Cu3In3SiSe8 (P-4) by PBEsol (remark: without LO-TO splitting) => highest Γ-point phonon frequency 409 1/cm
titanium monosulfide (P-62m) by GFN1-xTB (tight binding) (remark: doubtful: it relaxed to a cell whose proportions differ from the given one's by over 8%; without LO-TO splitting) => highest Γ-point phonon frequency 303 1/cm
Cu3VS2Te2 (Cmm2) by PBEsol (remark: without LO-TO splitting) => highest Γ-point phonon frequency 429 1/cm
Ca2Pt3Au (R-3m) by PBEsol (remark: without LO-TO splitting) => highest Γ-point phonon frequency 221 1/cm